Computed values

* substrate-free HfO2 film 6 cation layers thick, cut parallel to the (001) plane of the monoclinic P21/c crystal, p(2×1), clean surfaces, 2 In on Hf sites plus 1 O vacancy per 53 Å², dopants one cation layer below the surface: one-shot HSE06 on r2SCAN+rVV10 orbitals and geometries (remark: not checked against measurements) In solution energy with bixbyite In2O3 as the In source and monoclinic HfO2 as the sink 0.913 eV per In